Simulation summary

formula; space group; system; method; remark; result
1T-PtSe2; P-3m1; sheet, 2 layers; rev-vdW-DF2; -; "mean nearest-neighbour distance 2.524 Å; vertical distance between the top and bottom atoms 7.843 Å"
L12 MnNi3; Pm-3m; (111) surface, 6.2 Å film; PBE; -; "mean nearest-neighbour distance 2.493 Å; geometric slab thickness excluding atomic radii 4.224 Å; min. internuclear distance 2.486 Å"
tetragonal HfW2CrN2(110) surface; P4mm; slab thickness = 6.4 Å; LDA; doubtful; "mean nearest-neighbour distance 2.058 Å; geometric slab thickness excluding atomic radii 4.710 Å; min. internuclear distance 1.900 Å"
monoclinic Nb2AsP(010) surface; Pc; slab thickness = 14.3 Å; PBEsol; -; "mean nearest-neighbour distance 2.509 Å; geometric slab thickness excluding atomic radii 13.48 Å; min. internuclear distance 2.382 Å"
monoclinic cobalt monogermanide(100) surface; -; slab thickness = 16.9 Å; LDA; -; "mean nearest-neighbour distance 2.326 Å; geometric slab thickness excluding atomic radii 15.60 Å; min. internuclear distance 2.251 Å"
rhombohedral PdNi(11-20) surface; R-3m; slab thickness = 4.0 Å; PBEsol; -; "mean nearest-neighbour distance 2.465 Å; geometric slab thickness excluding atomic radii 2.674 Å; min. internuclear distance 2.270 Å"
wurtzite CdS; P63mc; (11-20) surface, 6.3 Å film; PBE; -; "mean nearest-neighbour distance 2.498 Å; geometric slab thickness excluding atomic radii 4.429 Å; min. internuclear distance 2.465 Å"
monoclinic W2MoSi6(100) surface; C2/m; slab thickness = 11.8 Å; PBE; -; "mean nearest-neighbour distance 2.512 Å; geometric slab thickness excluding atomic radii 11.39 Å; min. internuclear distance 2.359 Å"
monoclinic Mo2S3Se; Cm; two-dimensional (2D) nanosheet, layer count 1; rev-vdW-DF2; -; "mean nearest-neighbour distance 2.427 Å; vertical distance between the top and bottom atoms 3.295 Å; a-axis lattice constant 3.198 Å; lattice constant b 5.533 Å"
Ta2AsP; Imm2; (010) surface, 5.0 Å film; LDA; -; "mean nearest-neighbour distance 2.487 Å; geometric slab thickness excluding atomic radii 3.348 Å; min. internuclear distance 2.428 Å"
NbVC; P3m1; (11-20) surface, 7.5 Å film; r²SCAN; -; "mean nearest-neighbour distance 2.021 Å; geometric slab thickness excluding atomic radii 6.033 Å; min. internuclear distance 1.947 Å"
KFe2As2; I4/mmm; (101) surface, 3.6 Å film; PBE; -; "mean nearest-neighbour distance 2.536 Å; geometric slab thickness excluding atomic radii 2.650 Å; min. internuclear distance 2.325 Å"
B11 ZrAg(110) surface; -; slab thickness = 7.3 Å; r²SCAN; -; "mean nearest-neighbour distance 2.868 Å; geometric slab thickness excluding atomic radii 4.999 Å; min. internuclear distance 2.825 Å"
PbTiBr6; R3; sheet, 1 layer; PBE+D3(BJ); -; "mean nearest-neighbour distance 2.590 Å; vertical distance between the top and bottom atoms 2.999 Å; a-axis lattice constant 7.047 Å"
BaNCSCl; P21/m; (010) surface, 4.6 Å film; PBEsol; -; "mean nearest-neighbour distance 1.939 Å; geometric slab thickness excluding atomic radii 3.975 Å; min. internuclear distance 1.183 Å"
orthorhombic Y2Ni2Al(100) surface; Immm; slab thickness = 8.3 Å; PBEsol; -; "mean nearest-neighbour distance 2.563 Å; geometric slab thickness excluding atomic radii 6.243 Å; min. internuclear distance 2.376 Å"
trigonal CdHgSTe(11-20) surface; P3m1; slab thickness = 6.7 Å; PBE; -; "mean nearest-neighbour distance 2.583 Å; geometric slab thickness excluding atomic radii 5.055 Å; min. internuclear distance 2.483 Å"
monoclinic ZrTaS2Se2; Pm; two-dimensional (2D) nanosheet, layer count 1; r2SCAN+D3(BJ); -; "mean nearest-neighbour distance 2.531 Å; vertical distance between the top and bottom atoms 3.119 Å; a-axis lattice constant 3.561 Å; lattice constant b 6.202 Å"
orthorhombic GaAl2Sb3(010) surface; Imm2; slab thickness = 6.5 Å; r²SCAN; -; "mean nearest-neighbour distance 2.666 Å; geometric slab thickness excluding atomic radii 4.869 Å; min. internuclear distance 2.654 Å"
orthorhombic FeCoNi2(110) surface; Pmmm; slab thickness = 8.0 Å; PBEsol; -; "mean nearest-neighbour distance 2.407 Å; geometric slab thickness excluding atomic radii 6.023 Å; min. internuclear distance 2.375 Å"
orthorhombic W2Si3Ge(010) surface; Amm2; slab thickness = 6.9 Å; r²SCAN; -; "mean nearest-neighbour distance 2.520 Å; geometric slab thickness excluding atomic radii 5.113 Å; min. internuclear distance 2.466 Å"
BaCdSbF; P4/nmm; (100) surface, 9.3 Å film; PBE; -; "mean nearest-neighbour distance 2.724 Å; geometric slab thickness excluding atomic radii 7.268 Å; min. internuclear distance 2.509 Å"
Hf3C2N; Immm; (001) surface, 14.5 Å film; PBEsol; -; "mean nearest-neighbour distance 2.231 Å; geometric slab thickness excluding atomic radii 12.87 Å; min. internuclear distance 2.146 Å"
half-Heusler titanium cobalt antimonide(110) surface; -; slab thickness = 12.5 Å; r²SCAN; -; "mean nearest-neighbour distance 2.448 Å; geometric slab thickness excluding atomic radii 10.77 Å; min. internuclear distance 2.262 Å"
monoclinic MgCaCl4; P2/m; two-dimensional (2D) nanosheet, N = 2 layers; PBE+D3(BJ); -; "mean nearest-neighbour distance 2.554 Å; vertical distance between the top and bottom atoms 8.686 Å; mean layer spacing 5.840 Å"
CuSnO2; P4mm; sheet, 1 layer; PBE+D3(BJ); -; "mean nearest-neighbour distance 2.022 Å; vertical distance between the top and bottom atoms 1.562 Å; a-axis lattice constant 3.821 Å"
orthorhombic tridymite (silicon(IV) oxide); C222_1; (110) slab, slab thickness = 8.8 Å; PBE; -; "mean nearest-neighbour distance 1.613 Å; geometric slab thickness excluding atomic radii 6.646 Å; min. internuclear distance 1.547 Å"
pyrite-type palladium diselenide(010) surface; -; slab thickness = 6.3 Å; PBE; -; "mean nearest-neighbour distance 2.488 Å; geometric slab thickness excluding atomic radii 4.822 Å; min. internuclear distance 2.456 Å"
monoclinic Sc5AlN6(100) surface; C2/m; slab thickness = 6.7 Å; PBE; -; "mean nearest-neighbour distance 2.143 Å; geometric slab thickness excluding atomic radii 4.348 Å; min. internuclear distance 2.109 Å"
trigonal HfSSe; P3m1; two-dimensional (2D) nanosheet, layer count 1; PBE+D3(BJ); -; "mean nearest-neighbour distance 2.589 Å; vertical distance between the top and bottom atoms 3.042 Å; a-axis lattice constant 3.672 Å"
hexagonal Na2LiSn(10-10) surface; P6_3/mmc; slab thickness = 13.0 Å; PBE; -; "mean nearest-neighbour distance 2.942 Å; geometric slab thickness excluding atomic radii 11.00 Å; min. internuclear distance 2.685 Å"
trigonal InAl2(10-10) surface; P-3m1; slab thickness = 15.9 Å; PBE; -; "mean nearest-neighbour distance 2.860 Å; geometric slab thickness excluding atomic radii 14.59 Å; min. internuclear distance 2.763 Å"